When an added F atom (bonded to 1 N at 1.43 Å; 3.6 Å into the amorphous Si4O5N2 from the interface) at an N dangling bond (backed by two Si) with added F (charge 0; 3.7 Å into the amorphous Si4O5N2 from the interface) in a stack of Si<sub>4</sub>O<sub>5</sub>N<sub>2</sub> film on the Si(001) substrate is calculated with HSE (remark: one small model of the interface), the q<sub>IAO</sub>(F) in the ground state is -0.24 e.
We ran harmonic transition-state theory on rev-vdW-DF2 on the surface reaction Si<sub>3</sub>H<sub>8</sub>_ad → SiH<sub>3</sub>SiH<sub>2</sub>SiH<sub>2</sub>_ad + H_ad on Si-terminated NbSi<sub>2</sub>(10-12) in the presence of 6.5 coadsorbed Br per nm² (slab cell with a surface area of 1.53 nm²) (remark: this method missed its lab check on clean surfaces' barriers; the surface itself rearranges; the layer rearranges into a higher form than its reference, and a lower one may exist; the barrier may be far too high, as the top wasn't joined to the reactant; getting through the layer probably has a higher barrier; no saddle, as the path falls straight to the products) and found that its log10 of the reactive sticking coefficient at 300 °C, neglecting site blocking by the layer is -4.7.
When the reaction SiH3* + H* → SiH2* + H2(g) (elimination from an adsorbed fragment; the group's H leaves with the other site's H) at an atom of a step's edge and a top atom bonded to it (C-SiH3 and Si-H) on otherwise H-covered 4H-SiC(0001) with bilayer steps (2.62 nm² cell) is calculated with ωB97M-V//r2SCAN+rVV10 with a CCSD(T) cluster correction (remark: not checked against measurements), the E<sub>a</sub> from the start of the path is 3.48 eV and the E<sub>a</sub>,rev (from adsorbed products) is 1.49 eV.
When an O atom (bonded to 4 In at 2.10 to 2.33 Å) (the lower in coupling of 2 such) in a-In<sub>2</sub>O<sub>3</sub> (quenched structure 5, no defects) is calculated with HSE06 on r2SCAN geometries (remark: such values missed their lab check; a learned potential made the glass), the NQCC C_Q for ¹⁷O is -3.54 MHz.
We ran PBE0-D3(BJ)//ωB97X-D3(BJ) on the vapor-phase addition of N<sub>2</sub>H<sub>4</sub> to MoO<sub>2</sub>(C5H7O2)2 to form MoO(NH<sub>2</sub>NH)(C5H7O2)2(OH) (acac: acetylacetonate) (remark: not checked against measurements; part of the path wasn't followed, so the barrier may be higher) and found that its singlet TS enthalpy relative to isolated reactants (T = 298 K) is 98.2 kJ mol⁻¹.
We ran transition-state theory on PBEsol on a single Cr adatom at an A step (with a square microfacet) of Pt(111) (remark: the same calculation in r2SCAN+rVV10 missed its lab check on barriers) and found that its hopping rate per path for step descent at 25 °C is 40000 s⁻¹, its hopping rate per path for step descent at 100 °C is 1.5e+06 s⁻¹, its hopping rate per path for step descent at 250 °C is 9.2e+07 s⁻¹ and its hopping rate per path for step descent at 400 °C is 9.1e+08 s⁻¹.
When a C atom (bonded to 2 C and O) of intact adsorbed hexafluoroacetylacetone (enol) on bare, unpassivated (001) surface of the monoclinic polymorph of HfO<sub>2</sub> (surface coverage 0.95 nm⁻²) is calculated with PBEsol ΔSCF on r2SCAN+rVV10 geometries (remark: not checked against measurements; the surface is metastable, as it has a lower form; at best metastable, as a reacted form is lower; a bond of the surface opens), the C 1s BE shift from the C site in an isolated Hhfac molecule coordinated to O and 2 C (adjacent non-hydrogen atoms at 1.23, 1.43 and 1.54 Å) is -1.85 eV.
We ran PBEsol ΔSCF on r2SCAN+rVV10 geometries on an In atom (bonded to 3 C, and to O of the surface) of intact adsorbed InMe3 on hydroxyl-covered monoclinic ZrO<sub>2</sub>(-111) with a bridging OH density of 4.5 × 10¹⁴ cm⁻² (surface coverage 0.75 nm⁻²) (remark: not checked against measurements; a bond of the surface opens) and found that its In 3d5/2 chemical shift with respect to In bonded to 3 C in trimethylindium (TMI) vapor is -2.04 eV.
When the splitting of adsorbed MoF<sub>4</sub> into adsorbed MoF<sub>3</sub> and one fluorine adatom on Si-terminated Mo<sub>3</sub>Si(110) with silicon predeposited at an areal density of 17.7 atoms/nm² (slab cell with a surface area of 1.35 nm²) is calculated with optB88-vdW//rev-vdW-DF2 (remark: the same calculation in rev-vdW-DF2 missed its lab check on clean surfaces' barriers; an adsorbed state may be short-lived; the surface itself rearranges; the search may have missed a lower arrangement of the layer; no saddle, as the path falls straight to the products; the top lies below the separated reactants or products), the proposed-path peak energy vs. separately adsorbed products is 1.09 eV.
When a free-standing (001) film of 6 cation layers cut from polar orthorhombic (Pca21) Hf0.5Zr0.5O2 (polar axis c, Hf and Zr in alternate planes, 1×2 cell, with 2 × (OH⁻ added on the positive face and H⁺ added on the negative face), doped with 2 La for Hf and 1 O vacancy per 53 Å² cell, dopants in the middle layers) is calculated with LDA on r2SCAN+rVV10 geometries (remark: not checked against measurements; includes a rearrangement of a face; sensitive to the arrangement of H; its sign can depend on which middle layer the dopants took), the Δ[E<sub>vac</sub>(+P face) − E<sub>vac</sub>(−P face)] on doping is -1.18 eV.
We ran harmonic transition-state theory on RPBE//rev-vdW-DF2 on the reaction SiHCl3* → SiHCl2* + Cl* on Si-terminated TaSi2(10-12) precovered with 7.9 CH3 per nm² (1.53 nm² cell) (remark: the layer has a lower arrangement that the search missed; the barrier may be too high, as the path starts above the reactants' lowest state; the surface itself rearranges; the layer rearranges into a higher form than its reference, and a lower one may exist; the barrier may be too low, as DFT didn't follow the whole path) and found that its log10 of the reactive sticking coefficient at 300 °C, neglecting site blocking by the layer is -24.8.
When a freestanding anatase (I41/amd) TiO<sub>2</sub> (100) slab with 8 cation layers ((2×1) surface cell of 72 Å², 4 NH<sub>3</sub> adsorbed per side) is calculated with PBEsol on r2SCAN+rVV10 geometries (remark: not checked against measurements; sensitive to the arrangement of H), the magnitude of the vacuum-level offset between the two faces is 0.00 eV.
We ran HISS on N on O's site next to interstitial H in beta-Ga2O3 [C2/m] (on the O site with 3 Ga neighbours at a mean 1.87 Å, net spin 0 μB at charge +2 and 1 μB at charge +1, in a metastable form at charge +1) (remark: one charge is never the lowest (negative U); the pair isn't bound at some charges; this method missed its lab check) and found that its double donor level (2+/1+) above E<sub>v</sub> is 1.87 eV and its double donor level (2+/1+) below E<sub>c</sub> is 3.52 eV.
We ran HISS on Hg on Al's site in alpha-Al2O3 [R-3c] (net spin 0 μB at charge -1 and 1 μB at charge -2) (remark: such values missed their lab check) and found that its E<sub>rel</sub> (q = -1, from the q = -2 geometry) is 1.50 eV, its Huang–Rhys factor S for relaxation in charge state -1 from the geometry of charge state -2 is 28, its 1D effective phonon energy ħΩ, charge -1, -1/-2 CCD is 46 meV, its E<sub>rel</sub> (q = -2, from the q = -1 geometry) is 1.44 eV, its Huang–Rhys factor S for relaxation in charge state -2 from the geometry of charge state -1 is 28 and its 1D effective phonon energy ħΩ, charge -2, -1/-2 CCD is 43 meV.
When a Zn atom (neighbours O at 1.86 and 2.00 Å; H at 1.64 Å; nearest metal Ga at 2.74 Å; 1.59 Å from the defect) at an O vacancy holding one H (charge 0; as H on metal; the missing O was bonded to 2 Ga and 1 Zn; nearest metals Zn at 1.6 Å, Ga at 1.9 Å, Ga at 2.7 Å, Zn at 2.8 Å and Zn at 3.6 Å) in low-density a-InGaZnO<sub>4</sub> (ρ = 5.24 g/cm³) is calculated with HSE06 on r2SCAN geometries (remark: not checked against measurements; a learned potential made the glass; the isotropic part lacks core polarization; this form is never the stable one in HSE06), the isotropic ⁶⁷Zn hyperfine coupling constant is 10.5 MHz, the principal ⁶⁷Zn hyperfine coupling constant of smallest magnitude is 0.2 MHz, the ⁶⁷Zn hyperfine principal value (intermediate in magnitude) is 2.8 MHz and the ⁶⁷Zn HFC tensor principal value of greatest magnitude is 28.6 MHz.
When gaseous SbH(NiPr2) (name: (diisopropylamido)hydridoantimony) is calculated with ωB97M-V//ωB97X-D3(BJ) (remark: not checked against measurements), the adiabatic electron affinity is 1.13 eV.